DFT results

[PET-MAD-S 1.6 (machine-learned potential)] ordered Sn0.5Si0.5Ge2Pb (Amm2): E_form = 0.17 eV/atom
[PBE] CuPt-type In0.5Al0.5P, neutral indium monovacancy, supercell of 28 atoms: mean radial shift ⟨Δr⟩ of the defect's first neighbours (negative if inward) = -0.242 Å, max. displacement of host atoms = 0.386 Å
[PBEsol] Pt2GeSi (Pmn21): DOS near EF (about ±0.4 eV) = 0.252 states/eV per atom
[r²SCAN] Sn3Si2GeO12 (P2): E_form = -2.02 eV/atom